| Compound | Symmetry | Functional | Result |
|---|---|---|---|
| CsRbLa2Th2Ti2O12 | P1 | r²SCAN | cell volume per atom 14.9 Å^3/atom |
| Mn4AlB4 | Immm | r²SCAN | K0 156 GPa |